Simulation summary

r2SCAN+rVV10 run on α-cristobalite SiO2(101) surface with 4.9 single silanol groups per nm², Mn atom (in C5H5Mn; bonded to 5 C, and to 2 O of the surface) of the adsorbed product of the step O-H* + MnCp2 → O-Mn(C5H5)* + CpH, adsorbate coverage of 0.61 per nm² (remark: the product may have lower forms) finished: shortest Mn-C bond distance = 2.33 Å, largest bond length d(Mn–C) = 2.39 Å, min. Mn-O bond length (to surface) = 1.94 Å, largest Mn(adsorbate)–O(surface) bond distance = 2.31 Å, height relative to the topmost heavy atom of the surface before adsorption = 0.9 Å